Computed values

When Liᵢ× in FeMg₂SrH₈ [P3̄m1, no. 164] (36 atoms per supercell) is calculated with LDA (remark: doubtful), the M_tot per cell is 0.001 μ_B and the maximum local spin moment is 0.000 μ_B.

We ran LDA on Laᵢ× in hexagonal La₂O₃ (30 atoms per supercell) (remark: doubtful) and found that its M_tot per cell is 0.228 μ_B and its maximum local spin moment is 0.019 μ_B.

When N substituting for O (site 1 of 4) in CdZn3O4 [P3m1] (25% N) is calculated with WC (remark: doubtful), the M_tot per cell is 0.275 μ_B and the maximum local spin moment is 0.137 μ_B.

When Ge_P in Na3As-type Na₃P (1 of 6 replaced) is calculated with r2SCAN, the M_tot per cell is 1 μ_B and the maximum local spin moment is 0.241 μ_B.

We ran PBEsol on a neutral Sc interstitial in half-Heusler ScNiSb [F-43m] (24-atom cell) (remark: doubtful: the moment doesn't fit the electron count, so bands are partly filled on this k-mesh) and found that its M_tot per cell is 0.776 μ_B and its maximum local spin moment is 0.137 μ_B.

When V_O× (next to 3 Co and 1 Mg) in CoMgO₂ [Pc, no. 7] (32 atoms per supercell) is calculated with PBEsol, the M_tot per cell is 0.000 μ_B and the maximum local spin moment is 2.133 μ_B.

We ran PBEsol on a neutral Si vacancy in Sc2ZnSiO6 [P21/c] (40-atom cell) (remark: doubtful: the moment doesn't fit the electron count, so bands are partly filled on this k-mesh) and found that its M_tot per cell is 0.834 μ_B and its maximum local spin moment is 0.117 μ_B.

When N_O (site 2 of 3) in Cd₃TeO₆ [P2₁/c, no. 14] (x_N = 4.17%) is calculated with PBEsol, the M_tot per cell is 1 μ_B and the maximum local spin moment is 0.495 μ_B.

When a neutral W-on-Ni antisite in NiWO4 [P2/c] (24-atom cell) is calculated with LDA (remark: not the ground state; doubtful: the moment doesn't fit the electron count, so bands are partly filled on this k-mesh), the M_tot per cell is 4.621 μ_B and the maximum local spin moment is 1.201 μ_B.

We ran PBE on Sn_Al in AlYO₃ [R32, no. 155] (1 of 8 replaced) and found that its M_tot per cell is 0.998 μ_B and its maximum local spin moment is 0.310 μ_B.

We ran PBEsol on Sr substituting for K in KAgO2 [Cmcm] (12.5% Sr) (remark: doubtful: the moment doesn't fit the electron count, so bands are partly filled on this k-mesh) and found that its M_tot per cell is 0.508 μ_B and its maximum local spin moment is 0.098 μ_B.

We ran PBE0 on Bi_Mo (next to 6 Se) in ordered MoS₀.₅Se₁.₅ [P3m1, no. 156] (1 of 8 replaced) (remark: doubtful: the moment doesn't fit the electron count, so bands are partly filled on this k-mesh) and found that its M_tot per cell is 0.500 μ_B and its maximum local spin moment is 0.132 μ_B.

When Te_Br in Na₄PBr [R3̄m, no. 166] (1 of 4 replaced) is calculated with vdW-DF2 (remark: doubtful: the moment doesn't fit the electron count, so bands are partly filled on this k-mesh), the M_tot per cell is 0.778 μ_B and the maximum local spin moment is 0.198 μ_B.

When Se_Br in NaAgBr₂ [R3̄m, no. 166] (1 of 14 replaced) is calculated with PW91, the M_tot per cell is 0.999 μ_B and the maximum local spin moment is 0.328 μ_B.

When V_Ta× in NbTaK₂O₆ [Fm3̄m, no. 225] (40 atoms per supercell) is calculated with RPBE (remark: doubtful: the moment doesn't fit the electron count, so bands are partly filled on this k-mesh), the M_tot per cell is 4.546 μ_B and the maximum local spin moment is 0.484 μ_B.

When P_O in portlandite CaH₂O₂ (1 of 12 replaced) is calculated with PBE+D2, the M_tot per cell is 1 μ_B and the maximum local spin moment is 0.077 μ_B.

We ran PBE+D3(BJ) on V_S× in ZrHfS₂Se₂ [P3̄m1, no. 164] (24 atoms per supercell) (remark: doubtful: the moment doesn't fit the electron count, so bands are partly filled on this k-mesh) and found that its M_tot per cell is 1.784 μ_B and its maximum local spin moment is 0.258 μ_B.

We ran revTPSS on C_N (next to 1 Al, 1 Ga and 2 In) in Al₃Ga₂InN₆ [Cm, no. 8] (1 of 18 replaced) and found that its M_tot per cell is 0.994 μ_B and its maximum local spin moment is 0.281 μ_B.

We ran r2SCAN on V_N× (next to 6 Sc) in ordered Sc₀.₇₅In₀.₂₅N [Pm3̄m, no. 221] (32 atoms per supercell) (remark: doubtful) and found that its M_tot per cell is 0.322 μ_B and its maximum local spin moment is 0.023 μ_B.

When Hᵢ× in BN [Fmm2, no. 42] (biaxial ε∥ = +0.75% on (010), 24 atoms/cell) is calculated with LDA (remark: doubtful: the moment doesn't fit the electron count, so bands are partly filled on this k-mesh), the M_tot per cell is 0.573 μ_B and the maximum local spin moment is 0.019 μ_B.

When In_Sn in scrutinyite-type SnO₂ (1 of 8 replaced) is calculated with PBE, the M_tot per cell is 1 μ_B and the maximum local spin moment is 0.106 μ_B.

We ran AM05 on Hᵢ× in ordered Al₀.₅Ga₀.₅N [Cm, no. 8] (biaxial ε∥ = -1% on (112̄0), 32 atoms/cell) and found that its M_tot per cell is 0.968 μ_B and its maximum local spin moment is 0.345 μ_B.

We ran revPBE+D3(BJ) on V_F× (1-fold site) in BiF₅ [I4/m, no. 87] (24 atoms per supercell) and found that its M_tot per cell is 1 μ_B and its maximum local spin moment is 0.273 μ_B.

When V_N× (site 3 of 4) in SnGe₂Si₃N₈ [C2, no. 5] (28 atoms per supercell) is calculated with PBEsol, the M_tot per cell is 0.999 μ_B and the maximum local spin moment is 0.189 μ_B.